{"compound": "P63mc GaN(10-10) on P-3m1 CaMg2N2(0001)", "method": "r2SCAN+rVV10", "interfacial work of separation [J/m^2]": 1.66, "shortest interatomic distance across the interface [Å]": 1.97, "interface dipole [eV]": 1.80}
{"compound": "SnS2 (0001)/InSe (0001) (P-6m2), fit 2", "method": "r2SCAN+rVV10 with HSE06 band edges", "ΔE_v (SnS2 relative to InSe) [eV]": -1.55, "ΔE_c (SnS2 relative to InSe) [eV]": -0.368}